Within r²SCAN+rVV10, CrTi3Te8 (C2/m) is found to have a net spin moment of 0.00 μB per atom.